transition-state theory on HSE06-D3(BJ)//r2SCAN+rVV10 run on a-Si3N4 slab terminated by NH2 (4.3 nm⁻²) and NH (4.3 nm⁻²), reaction N-H* + RuCp2 → N-Ru(C5H5)* + CpH (RuCp2 = bis(cyclopentadienyl)ruthenium) at a full inhibitor layer of acetic acid (bound by AcOH + NH2* → C2H3O2* + NH3; 4.3 per nm²), less one molecule per cell,, 1.16 nm² cell, gas at 10 Pa (remark: not checked against measurements; its edge-sharing tetrahedra may be unusually reactive; one patch of a glass that a learned potential made; the slab has a lower form; with estimated vibrations) finished: activation energy for reaction out of the adsorbed state from the Arrhenius equation at 250 °C = 3.51 eV, log10 k_fwd (k_fwd in s⁻¹, adsorbed reactant) at 250 °C = -22.0, log10 of the back-reaction rate constant in s⁻¹ at 250 °C = 7.1, log10 of the fraction of impinging molecules that react at 250 °C = -31.2
r2SCAN+rVV10 on rev-vdW-DF2 geometries run on clean α-Al2O3(0001) surface, ordered monolayer of the phosphonic acid C4H11O3P (R-PO(OH)2 → RPO3H* + H*, R = butyl, H* on a surface anion), 3.41 molecules per nm², 2 per cell (remark: not checked against measurements; protons moved, so the layer isn't quite the equation's product; includes a rearrangement of the surface) finished: monolayer formation energy per molecule from the uncoated substrate and the vapor (negative values favorable) = -4.07 eV
rev-vdW-DF2 run on a parallel bilayer of WS2 sliding from AbA BcB to AbA CaC stacking, at +4% biaxial strain, sites lettered from the bottom, anions in capitals (remark: not checked against measurements) finished: lattice constant (fixed at the monolayer value under this strain) = 3.297 angstrom, change in the potential step ΔV = V(vacuum above) − V(vacuum below) = 149.1 mV, switchable 2D polarization (half the absolute change in out-of-plane dipole moment per unit area) = 0.660 pC/m, second-order 2D elastic constant C11 of a single sheet = 111.9 N/m, second-order 2D elastic constant C12 of a single sheet = 24.0 N/m
rev-vdW-DF2//r2SCAN+rVV10 run on amorphous SiO2 with an areal OH density of 4.1 groups/nm², reaction O-H* + (O)2Si(OEt)2* → (O)3Si(OEt)* + EtOH (later ligand exchange; following O-H* + Si(OEt)4 → O-Si(OEt)3* + EtOH and then O-H* + O-Si(OEt)3* → (O)2Si(OEt)2* + EtOH; the grafted Si is bonded to two O of the surface), 1.45 nm² cell (remark: r2SCAN+rVV10 missed its lab check on barriers; may be largely strain; one patch of a glass that a learned potential made) finished: barrier height = 1.72 eV, reverse barrier from the adsorbed products = 0.93 eV
GGA-PBEsol run on 8-formula-unit SrTiO3 perovskite supercell with 7 Ba substituted for Sr, one quasi-random cell, stress-free, space group R3m (remark: not checked against measurements) finished: computed band-gap energy = 2.27 eV
PBEsol ΔSCF on HSE06 geometries run on SiO2 on Si(110), Si atom (bonded to 3 O at 1.61 to 1.64 Å and 1 Si at 2.31 Å; 1.5 Å from the defect's centre; 2.1 Å into the amorphous SiO2 from the interface) at an O vacancy (charge 0; 2.5 Å into the amorphous SiO2 from the interface) in a stack (remark: atoms' shifts narrowly missed their lab check; one small model of the interface; the frozen core made Si's shifts 12% too large in test molecules; includes this model's interface dipole) finished: Si 2p core-level shift relative to the mean binding energy inside defect-free Si = 2.34 eV, ΔE_init(Si 2p) relative to the mean binding energy inside the defect-free Si = 0.74 eV, core-hole relaxation contribution to the Si 2p photoelectron binding-energy shift, with zero at the mean line inside the defect-free silicon = 1.60 eV
RPBE//rev-vdW-DF2 run on CpH adsorbed on Al-terminated RuAl(100) (remark: the same calculation in rev-vdW-DF2 missed its lab check) finished: surface binding energy of the adsorbate, E_b (negative if bound) = -0.61 eV, energy of formation from CH4(g) and H2(g) = 5.89 eV
rev-vdW-DF2 run on Si(100)-(2×1), with one H on each dimer atom, band of the antisymmetric C-H stretch of CH3 bonded to Si (6 modes per cell) at the reacting site after the step Si-H* + SiMe3Cl → Si-SiMe3* + HCl, 1.2 nm² cell (remark: not checked against measurements; the product may have lower forms) finished: IR intensity per cell with the field normal to the surface = 15 km/mol
r²SCAN run on O-deficient site (V_O) with added F close to the a-Al2O3/a-InGaZnO4 interface, 0.2 Å into the amorphous InGaZnO4 from interface 1 (remark: one site in one model; a lower structure may be missing; not checked against measurements) finished: E_b(F) referenced to F interstitial 6.3 Å inside a-InGaZnO4, bound > 0, E_F = E_V of a-InGaZnO4 = 0.87 eV, binding energy (positive if bound) relative to interstitial F 6.3 Å into the amorphous InGaZnO4, Fermi level at mid-gap of amorphous InGaZnO4 = 1.65 eV
LAK on r2SCAN geometries run on amorphous InGaZnO4 of low density (5.24 g/cm³), O atom (bonded to 1 Ga and 2 Zn; 3.33 Å from the defect) at an O vacancy holding one H (charge +1; as H on metal; the missing O was bonded to 2 Ga and 2 Zn; nearest metals Ga at 1.8 Å, Ga at 1.9 Å, Zn at 2.6 Å, Zn at 3.3 Å and Zn at 3.6 Å) (remark: such values missed their lab check; a learned potential made the glass) finished: ¹⁷O C_Q = -3.13 MHz
GGA-PBEsol run on Rh in Fm-3m, Si randomly substituted for Rh, 5.8 per 100 lattice sites finished: Fermi-level DOS per atom = 1.2 states/(eV atom)
r2SCAN+rVV10//rev-vdW-DF2 run on dissociation of cyclo[CH2CH2CH2CHCHCH]* into chd* and H* on the Ru(10-11) surface, chd: 1,3-cyclohexadiene (remark: the same calculation in rev-vdW-DF2 missed its lab check) finished: E_TS − E_IS, with the adsorbed reactant as initial state = 0.04 eV
PBEsol on HSE06 geometries run on 4H-SiC in P63mc, point defect B_C, 4H polytype, charge 0, spin 1/2, on the quasi-cubic site of C, about C1 symmetry, nucleus: C with 4 Si at 1.87 to 1.89 Å, 3.07 Å from the atom with the most spin finished: isotropic HFCC for ¹³C = 1.94 MHz, anisotropic ¹³C HFC A_aniso (A∥ = A_iso + 2A_aniso) = 2.85 MHz, ∫(ρ↑ − ρ↓) dV over the atom's Voronoi cell = 0.026 electrons
HSE run on polar orthorhombic (Pca21) Hf0.75Zr0.25O2 with uncompensated vacancies on 4.69% of the O sites, stress-free, one quasi-random Hf24Zr8O61 cell, single domain, axis 1 the long one and 3 along the polarization as counted from fluorite (remark: not checked against measurements) finished: piezoelectric strain constant d33 = -2.7 pm/V, piezoelectric strain constant d31 = -2.9 pm/V, piezoelectric strain constant d32 = -1.6 pm/V, piezoelectric strain constant d15 = -2.8 pm/V, piezoelectric strain constant d24 = 5.9 pm/V, effective thin-film piezoelectric constant d33,f, clamped in plane, along c = -4.01 pm/V
HSE06 ΔSCF run on Al-doped HfO2/SiO2/Si(001), Si atom (bonded to 2 O at 1.63 to 1.64 Å and 2 Si at 2.35 to 2.38 Å; 0.5 Å into the Si from the Si/SiO2 interface at the channel's upper face) in a stack (remark: atoms' shifts narrowly missed their lab check; one small model of the interface; the frozen core made Si's shifts 12% too large in test molecules) finished: Si 2p binding energy shift relative to the average inside the Si layer = 1.66 eV
r2SCAN on HSE06 geometries run on monoclinic HfO2 in P21/c, vacancy of Hf, charge -1, spin 1/2, about C1 symmetry, nucleus: O with 1 O at 1.32 Å and 2 Hf at 2.17 to 2.36 Å, 1.32 Å from the atom with the most spin (remark: the state is in doubt; in a test radical the isotropic part was over 25% off the all-electron value) finished: isotropic ¹⁷O HFCC = -46.6 MHz, anisotropic ¹⁷O hyperfine coupling constant b (A∥ = a + 2b) = -55.2 MHz